Calculated properties

NiGa2O4 [P-3m1]
functional: rVV10
remark: without LO-TO splitting
highest zone-center phonon: 671 cm-1

SnHgS₂ [P3m1]
functional: LDA
remark: doubtful: it relaxed to a cell whose proportions differ from the given one's by over 8%
volume: 25 Å³/atom